When ferromagnetic Ni(111) with one Ni atom at a depth of 2.0 Å replaced by Al is calculated with rev-vdW-DF2 (remark: this method missed its lab check on pure metals), the ΔE for host + Al(s) → host with Al replacing one Ni + Ni(s, ferromagnetic) is -1.65 eV and the segregation energy relative to the equivalent site 4.0 Å below the surface (negative if this site is favored) is -0.12 eV.
When F_C in β-silicon carbide (3C polytype, charge +2, spin 1/2, about C3v symmetry, nucleus: C with 4 Si at 1.88 to 1.89 Å, 6.56 Å from the atom with the most spin, mean of 3 alike) is calculated with r2SCAN on HSE06 geometries (remark: probably depends on the cell's size; in a test radical the isotropic part was over 25% off the all-electron value), the ¹³C isotropic hyperfine parameter a_iso is 10.3 MHz and the anisotropic ¹³C HFC A_aniso (A∥ = A_iso + 2A_aniso) is 0.04 MHz.
When the reaction O-H* + MoCl5 → O-MoCl4* + HCl at a full inhibitor layer of trimethoxy(propyl)silane (bound by Si(nPr)(OMe)3 + H* → SiC5H13O2* + CH4O; 2.8 per nm²) on amorphous SiO2 surface bearing 4.1 OH groups per nm² (1.45 nm² cell) is calculated with HSE06-D3(BJ)//r2SCAN+rVV10 (remark: not checked against measurements; one patch of a glass that a learned potential made; the slab has a lower form), the ΔE, separated reactants → separated products is 1.46 eV.
We ran DFT (r2SCAN) on an H atom (neighbours Ga at 1.68 Å (which has 4 O), In at 1.92 Å (5 O); nearest O at 2.63 and 2.65 Å) at an O vacancy holding one H (charge +1; as H on metal; the missing O was bonded to 1 In and 3 Ga; nearest metals Ga at 1.8 Å, In at 2.0 Å, Ga at 2.5 Å, Ga at 2.7 Å and Ga at 3.0 Å) in In-Ga-O in the amorphous phase (In:Ga at. ratio 1:1) (remark: such values missed their lab check, which had only other elements; a learned potential made the glass) and found that its ²H quadrupole coupling C_Q (eQV_zz/h) is 0.080 MHz and its EFG asymmetry parameter η is 0.03.
When thermal ALD of ruthenium films on Ru(0001) from Ru(CH2CHCHCH2)(CO)3, with O3 as the second reactant (doses: 10 Pa for 2 s then 100 Pa for 10 s, with 5 s purges) is calculated with a mean-field microkinetic model on optB88-vdW//rev-vdW-DF2 (worse than guessing on published processes) (remark: this model missed its lab check; the precursor already loosens a ligand as it lands; the model has no sink for the precursor's carbon, so any that stays limits growth; no sign that the precursor is stable), the highest temperature of the ALD window, scanned from 50 to 400 °C is 400 °C.
We ran ωB97M(2) with measured sublimation enthalpies and rev-vdW-DF2's formation energy of the solid on the reaction Ni(CH2CHCH2)Cp(g) + 2 SiH4(g) → NiSi2(s) + 4 C2H2(g) + 5 H2(g) (remark: the same calculation in ωB97M-V missed its lab check) and found that its enthalpy change of the reaction at 298 K is 7.15 eV.
We ran ωB97M-V//ωB97X-D3(BJ) on the gas-phase silylation ZnCl2 + SiH4 → Zn(SiH3)Cl + HCl (remark: not checked against measurements) and found that its enthalpy of reaction at 298 K is 83.9 kJ mol⁻¹, its Gibbs free energy of the products relative to the reactants at 100 °C and 1 bar is 77.7 kJ mol⁻¹, its Gibbs free energy of the products relative to the reactants at 200 °C and 1 bar is 76.0 kJ mol⁻¹, its Gibbs free energy of the products relative to the reactants at 300 °C and 1 bar is 74.2 kJ mol⁻¹ and its Gibbs free energy of the products relative to the reactants at 400 °C and 1 bar is 72.3 kJ mol⁻¹.
When ordered Sc-for-Al substitution (1 per 6 Al sites) in aluminum nitride (AlN) in P6_3mc (wurtzite structure, neutral Al5ScN6 cell of symmetry P31m, in shear on (10-10) along [-12-10], other stresses relaxed) is calculated with DFT (r2SCAN), the Al-N bond length (most elongated bond of this type) under a shear strain of 0% is 1.863 Å, the Al-N bond length (most elongated bond of this type) under a shear strain of 1.4% is 1.866 Å, the Al-N bond length (most elongated bond of this type) under a shear strain of 3.5% is 1.872 Å, the Al-N bond length (most elongated bond of this type) under a shear strain of 7% is 1.882 Å, the Al-N bond length (most elongated bond of this type) under a shear strain of 10.5% is 1.893 Å and the Al-N bond length (most elongated bond of this type) under a shear strain of 14% is 1.904 Å.
We ran DFT (r2SCAN) on a hydroxyl's O at interstitial H (charge -1; with two electrons trapped on metals) in amorphous InGaZnO4 of low density (5.53 g/cm³) (remark: such values missed their lab check; a learned potential made the glass; some sites may ionize in a larger cell; some sites aren't minima in HSE06; most sites include a lasting rearrangement of the glass; most sites are probably less stable than at charge +1) and found that its 32-site mean of the magnitude of C_Q = eQV_zz/h for O-17 is 5.86 MHz, its ¹⁷O C_Q magnitude (min of 32 sites) is 3.75 MHz, its maximum magnitude of the ¹⁷O quadrupolar coupling constant C_Q over 32 sites is 7.18 MHz, its ¹⁷O NQCC (C_Q) magnitude scatter (1σ, N = 32 sites) is 0.89 MHz, its ¹⁷O NMR quadrupolar coupling magnitude abs(C_Q), averaged over the 5 sites with 1 O–Ga and 1 O–Zn bonds each is 6.59 MHz and its size of the quadrupole coupling C_Q of ¹⁷O (mean over the 3 sites where it's bonded to 2 In) is 5.86 MHz.
We ran LC-ωPBE-D3(BJ)/SMD//B3LYP-D4 on Si-O acid hydrolysis of Si(NHSiH3)2(OH)-OSiH3 (SiON cluster model) by H3O⁺(aq) (3 further explicit waters, etchant at 1 mol/L, associative path) (remark: this method missed its lab check) and found that its ΔG(separated reactants → reactant complex) at 25 °C is 25.9 kJ mol⁻¹, its free energy of the Si–O bond-forming transition state TS1 relative to the isolated reactants at 25 °C is 53.1 kJ mol⁻¹, its ΔG of the first intermediate (adduct) vs. separated reactants at 25 °C is 28.9 kJ mol⁻¹, its free energy of the second transition state (3 hydrogen transfers) with respect to the isolated reactants at 25 °C is 58.8 kJ mol⁻¹, its ΔG of the second intermediate vs. separated reactants (adduct, 25 °C) is 1.4 kJ mol⁻¹ and its free-energy change at 25 °C on going from the isolated reactants to the third transition state (formation of the Si-O bond) is 46.2 kJ mol⁻¹.
We ran PBE0-D3(BJ)/SMD//B3LYP-D4 on the aqueous cleavage of the Hf-O bond of HfF3-OSi(OH)3 (a cluster model of a silicate of Hf) by HCl (3 further explicit waters, etchant at 1 mol/L, its parts already together, a path on which the metal first binds the new group) (remark: this method missed its lab check; the metal has fewer neighbors than in many solids, so may react far more easily than its film; the metal may hold too few waters; ωB97M-V's barriers on metals are below measured ones; forms with a further bridge, which can be much lower, were left out) and found that its ΔG‡ at 25 °C (maximum rise in G from the reactants or any prior minimum) is 33.3 kJ mol⁻¹ and its log₁₀(k_TST/s⁻¹) per bond (25 °C, [preassociated etchant] = 1 M) is 7.0.
When the fragmentation of the adsorbed Al(acac)I complex into surface-bound AlI and acac species on Al3Sc(111) terminated by a layer of aluminum and scandium atoms (acac: acetylacetonate) is calculated with RPBE//rev-vdW-DF2 (remark: DFT didn't follow the whole path), the activation energy from the adsorbed reactant is 0.92 eV.